DFT results

magnesium acetylide(001) (I4/mmm), 16.9 Å film by DFT (PBEsol) => surface energy 1.08 J/m2
yuanjiangite (AuSn), (112̄0) facet, 6.5 Å film by DFT (PBE) => density of states within about 0.2 eV of the Fermi level 0.684 states/eV per atom
C1 Ge2 O2 (I4̄m2), free-standing 2D crystal, 5 layers by PBE+D3(BJ) => ionization potential 7.51 eV
S4 Sn1 Zr1 (P2/m) by PBE+D3(BJ) => mean spacing of the layers 5.710 Å
Al1 Ga1 N6 Sc4 (Cm) by DFT (PBEsol) => hole mass (harmonic mean over directions) 0.430 m_e, highest zone-centre vibration of the computed cell 689.0 cm⁻¹, energy of mixing from Sc2AlN3 and Sc2GaN3 in the Cmc21 structure 2.093 meV/atom
Al2 Mn1 Ni3 (P4/mmm), Ga_Ni (next to 8 Al), 1 in 12 by DFT (PBEsol) => substitution energy 1.70 eV
Nb1 S7 Se1 W3 (P3m1), neutral V_S (site 4 of 7), 36-atom cell, from the pure elements by PBE+D3(BJ) => formation energy 2.91 eV
akimotoite (MgSiO3) (R-3), (10-11) surface, 15.6 Å film by PBE+D3(BJ) => calculated smallest direct gap 3.458 eV [expt.: bulk MgSiO3 (enstatite, Pbca): band gap 8.8 eV (300 K, normal-incidence specular reflectance)]
Pt1 Ti2 V1 (Fm3̄m), neutral Vac_Pt, 32-atom cell, from the pure elements by SevenNet-l3i5 (machine-learned potential) => formation energy 4.27 eV
ordered Zn₀.₇₅Cd₀.₂₅Te₀.₂₅Se₀.₇₅ (R3m) by PET-OMAD-S (machine-learned potential) => formation energy -0.56 eV/atom
ordered Ga₀.₅Al₀.₅P (R3m), Ni_Al, 1 in 7 by DFT-LDA (remark: doubtful: the moment doesn't fit the electron count, so bands are partly filled on this k-mesh) => net spin moment of the cell 2.777 μB, largest spin moment on one atom 1.094 μB
ordered Ga₀.₈Al₀.₂As (Cm), neutral V_Ga (site 1 of 4), 30-atom cell by DFT (PBEsol) => calculated widest gap near the Fermi level 0.282 eV, calculated gap between filled and empty levels 0.000 eV [expt.: Ga0.8Al0.2As (alloy, F-43m): band gap 1.7 eV (film, host layers of quantum well solar cell)]